Calculated properties

r²SCAN predicts that tetragonal AgScY2 (No. 99) has a phonon resistivity ρph perpendicular to c at T = 300 K of 80.33 μΩ·cm, a phonon-limited resistivity along the c axis at 300 K of 210.4 μΩ·cm, an electron-phonon coupling constant λ of 0.823 and a mean free path of electrons at 300 K of 1.572 nm.
r²SCAN predicts that tetragonal AuGa3La (No. 107) (at the lattice parameters of LaNiGa3) has a phonon resistivity ρph perpendicular to c at T = 300 K of 15.88 μΩ·cm, a phonon-limited resistivity along the c axis at 300 K of 17.17 μΩ·cm, an electron-phonon coupling constant λ of 0.294 and a mean free path of electrons at 300 K of 13.84 nm.
r²SCAN gives tetragonal Au2Ti5W (No. 115) a phonon resistivity ρph perpendicular to c at T = 300 K of 51.31 μΩ·cm, a phonon-limited resistivity along the c axis at 300 K of 106.2 μΩ·cm, an electron-phonon coupling constant λ of 0.650 and a mean free path of electrons at 300 K of 3.394 nm.
r²SCAN predicts that trigonal C6NbTi5 (No. 164) has a phonon resistivity ρph perpendicular to c at T = 300 K of 25.69 μΩ·cm, a phonon-limited resistivity along the c axis at 300 K of 23.57 μΩ·cm, an electron-phonon coupling constant λ of 0.462 and a mean free path of electrons at 300 K of 7.318 nm.
r²SCAN gives rhombohedral C3Ta2VW (No. 160) a phonon resistivity ρph perpendicular to c at T = 300 K of 53.37 μΩ·cm, a phonon-limited resistivity along the c axis at 300 K of 86.72 μΩ·cm, an electron-phonon coupling constant λ of 0.587 and a mean free path of electrons at 300 K of 3.003 nm.
r²SCAN gives CaCuGaAl2 (I4mm) a phonon resistivity ρph perpendicular to c at T = 300 K of 9.042 μΩ·cm, a phonon-limited resistivity along the c axis at 300 K of 9.323 μΩ·cm, an electron-phonon coupling constant λ of 0.289 and a mean free path of electrons at 300 K of 14.77 nm.
PBEsol gives hexagonal PYZn (No. 187) (at the lattice parameters of YCuP) (remark: doubtful) a phonon resistivity ρph perpendicular to c at T = 300 K of 35.38 μΩ·cm, a phonon-limited resistivity along the c axis at 300 K of 43.94 μΩ·cm, an electron-phonon coupling constant λ of 0.104 and a mean free path of electrons at 300 K of 23.53 nm.
PBEsol gives tetragonal Al5Co2Ru3 (No. 123) a phonon resistivity ρph perpendicular to c at T = 300 K of 8.508 μΩ·cm, a phonon-limited resistivity along the c axis at 300 K of 16.15 μΩ·cm, an electron-phonon coupling constant λ of 0.280 and a mean free path of electrons at 300 K of 10.59 nm.
r²SCAN predicts that rhombohedral Al3CoTa2 (No. 166) (pressurized to 10 GPa) has a phonon resistivity ρph perpendicular to c at T = 300 K of 36.31 μΩ·cm, a phonon-limited resistivity along the c axis at 300 K of 27.70 μΩ·cm, an electron-phonon coupling constant λ of 0.356 and a mean free path of electrons at 300 K of 4.418 nm.
PBEsol gives trigonal NZr2 (No. 162) a phonon resistivity ρph perpendicular to c at T = 300 K of 124.5 μΩ·cm, a phonon-limited resistivity along the c axis at 300 K of 82.48 μΩ·cm, an electron-phonon coupling constant λ of 0.640 and a mean free path of electrons at 300 K of 2.105 nm.
PBEsol predicts that hexagonal HfPRu (No. 189) (remark: doubtful) has a phonon resistivity ρph perpendicular to c at T = 300 K of 399.1 μΩ·cm, a phonon-limited resistivity along the c axis at 300 K of 73.29 μΩ·cm, an electron-phonon coupling constant λ of 1.381 and a mean free path of electrons at 300 K of 1.105 nm.
r²SCAN predicts that tetragonal AgCuLa (No. 129) (at the lattice parameters of MgLaCu) has a phonon resistivity ρph perpendicular to c at T = 300 K of 34.74 μΩ·cm, a phonon-limited resistivity along the c axis at 300 K of 91.79 μΩ·cm, an electron-phonon coupling constant λ of 0.628 and a mean free path of electrons at 300 K of 3.354 nm.
r²SCAN predicts that Sr2AuAl (R3m) (on the lattice of Sr2PdAl) has a phonon resistivity ρph perpendicular to c at T = 300 K of 31.95 μΩ·cm, a phonon-limited resistivity along the c axis at 300 K of 101.5 μΩ·cm, an electron-phonon coupling constant λ of 0.503 and a mean free path of electrons at 300 K of 4.756 nm.
r²SCAN predicts that hexagonal Pd3Pt (No. 187) has a phonon resistivity ρph perpendicular to c at T = 300 K of 17.32 μΩ·cm, a phonon-limited resistivity along the c axis at 300 K of 30.07 μΩ·cm, an electron-phonon coupling constant λ of 0.759 and a mean free path of electrons at 300 K of 3.716 nm.
r²SCAN predicts that Sc3PdGa5 (P-62m) has a phonon resistivity ρph perpendicular to c at T = 300 K of 38.15 μΩ·cm, a phonon-limited resistivity along the c axis at 300 K of 19.82 μΩ·cm, an electron-phonon coupling constant λ of 0.173 and a mean free path of electrons at 300 K of 11.86 nm.
r²SCAN gives trigonal NTaTi (No. 157) a phonon resistivity ρph perpendicular to c at T = 300 K of 67.61 μΩ·cm, a phonon-limited resistivity along the c axis at 300 K of 40.99 μΩ·cm, an electron-phonon coupling constant λ of 0.331 and a mean free path of electrons at 300 K of 5.049 nm.
r²SCAN gives hexagonal B6HfSc2 (No. 191) a phonon resistivity ρph perpendicular to c at T = 300 K of 8.425 μΩ·cm, a phonon-limited resistivity along the c axis at 300 K of 12.59 μΩ·cm, an electron-phonon coupling constant λ of 0.300 and a mean free path of electrons at 300 K of 14.44 nm.
r²SCAN predicts that SrRhAl4Si2 (P4/mmm) has a phonon resistivity ρph perpendicular to c at T = 300 K of 23.32 μΩ·cm, a phonon-limited resistivity along the c axis at 300 K of 37.90 μΩ·cm, an electron-phonon coupling constant λ of 0.308 and a mean free path of electrons at 300 K of 11.51 nm.
PBEsol gives rhombohedral CHfNNb (No. 160) a phonon resistivity ρph perpendicular to c at T = 300 K of 21.36 μΩ·cm, a phonon-limited resistivity along the c axis at 300 K of 32.77 μΩ·cm, an electron-phonon coupling constant λ of 0.749 and a mean free path of electrons at 300 K of 3.902 nm.
PBEsol gives trigonal Al8CuRuW2 (No. 149) (remark: doubtful) a phonon resistivity ρph perpendicular to c at T = 300 K of 171.0 μΩ·cm, a phonon-limited resistivity along the c axis at 300 K of 274.9 μΩ·cm, an electron-phonon coupling constant λ of 1.320 and a mean free path of electrons at 300 K of 1.051 nm.
r²SCAN predicts that tetragonal HfInScZn (No. 99) has a phonon resistivity ρph perpendicular to c at T = 300 K of 43.55 μΩ·cm, a phonon-limited resistivity along the c axis at 300 K of 87.69 μΩ·cm, an electron-phonon coupling constant λ of 0.273 and a mean free path of electrons at 300 K of 5.131 nm.
r²SCAN predicts that hexagonal NScSnTi (No. 187) has a phonon resistivity ρph perpendicular to c at T = 300 K of 19.40 μΩ·cm, a phonon-limited resistivity along the c axis at 300 K of 186.2 μΩ·cm, an electron-phonon coupling constant λ of 0.479 and a mean free path of electrons at 300 K of 5.715 nm.
r²SCAN gives trigonal In3SbTe2 (No. 164) a phonon resistivity ρph perpendicular to c at T = 300 K of 17.85 μΩ·cm, a phonon-limited resistivity along the c axis at 300 K of 17.10 μΩ·cm, an electron-phonon coupling constant λ of 0.413 and a mean free path of electrons at 300 K of 10.94 nm.
PBEsol predicts that rhombohedral Ga2In (No. 166) has a phonon resistivity ρph perpendicular to c at T = 300 K of 17.42 μΩ·cm, a phonon-limited resistivity along the c axis at 300 K of 11.81 μΩ·cm, an electron-phonon coupling constant λ of 0.906 and a mean free path of electrons at 300 K of 7.104 nm.
r²SCAN gives Au3Ag (I4/mmm) a phonon resistivity ρph perpendicular to c at T = 300 K of 3.440 μΩ·cm, a phonon-limited resistivity along the c axis at 300 K of 3.226 μΩ·cm, an electron-phonon coupling constant λ of 0.204 and a mean free path of electrons at 300 K of 29.07 nm.
PBEsol predicts that body-centered cubic K ((001) plane strained biaxially by +1%) has a phonon resistivity ρph perpendicular to c at T = 300 K of 6.156 μΩ·cm, a phonon-limited resistivity along the c axis at 300 K of 6.247 μΩ·cm, an electron-phonon coupling constant λ of 0.136 and a mean free path of electrons at 300 K of 35.69 nm. Measurements on unstrained K (Im-3m) find a resistivity of 7.2 μΩ cm (293 K) and an electron–phonon coupling constant of 0.11 (point-contact (transport-like) lambda, free-electron model, point-contact spectroscopy). Measurements on unstrained K (bcc, Im-3m) find a resistivity of 7.19 μΩ cm (295 K).
r²SCAN gives hexagonal Co2GeNiSi (No. 187) (pressurized to 12 GPa) a phonon resistivity ρph perpendicular to c at T = 300 K of 12.43 μΩ·cm, a phonon-limited resistivity along the c axis at 300 K of 21.69 μΩ·cm, an electron-phonon coupling constant λ of 0.237 and a mean free path of electrons at 300 K of 7.743 nm.
r²SCAN predicts that hexagonal AsBNb2 (No. 194) has a phonon resistivity ρph perpendicular to c at T = 300 K of 45.19 μΩ·cm, a phonon-limited resistivity along the c axis at 300 K of 20.18 μΩ·cm, an electron-phonon coupling constant λ of 0.336 and a mean free path of electrons at 300 K of 8.371 nm.
r²SCAN gives tetragonal B2Hf2W (No. 127) (at the lattice parameters of Ta2WB2) a phonon resistivity ρph perpendicular to c at T = 300 K of 15.49 μΩ·cm, a phonon-limited resistivity along the c axis at 300 K of 6.944 μΩ·cm, an electron-phonon coupling constant λ of 0.320 and a mean free path of electrons at 300 K of 10.28 nm.
r²SCAN predicts that Nb5WC3N3 (P3m1) has a phonon resistivity ρph perpendicular to c at T = 300 K of 25.38 μΩ·cm, a phonon-limited resistivity along the c axis at 300 K of 67.59 μΩ·cm, an electron-phonon coupling constant λ of 0.390 and a mean free path of electrons at 300 K of 6.106 nm.
r²SCAN gives Ti4NiZn (P4/mmm) a phonon resistivity ρph perpendicular to c at T = 300 K of 38.25 μΩ·cm, a phonon-limited resistivity along the c axis at 300 K of 77.93 μΩ·cm, an electron-phonon coupling constant λ of 0.444 and a mean free path of electrons at 300 K of 3.442 nm.
r²SCAN gives hexagonal AuNTi3 (No. 194) a phonon resistivity ρph perpendicular to c at T = 300 K of 69.15 μΩ·cm, a phonon-limited resistivity along the c axis at 300 K of 57.64 μΩ·cm, an electron-phonon coupling constant λ of 0.384 and a mean free path of electrons at 300 K of 2.959 nm.